First-principles data

1. In₃PAs₂ [C222, #21]: r²SCAN cell volume per atom 27.5 Å³/atom
2. MoSTe, 2D sheet, biaxially strained in plane by +1.5%: Stillinger-Weber (force field) (remark: without LO-TO splitting) highest Γ-point phonon frequency 482 cm-1
3. RuCoSi₄ [R3̄m, #166], P = 3 GPa: PBEsol ΔV/V -1.538 %
4. PtAu [R3̄m, #166]: PBE speed of sound (longitudinal, polycrystalline) 3.591 km s⁻¹, isotropic aggregate V_S 1.517 km s⁻¹, θ_D from the mean sound velocity 199.9 K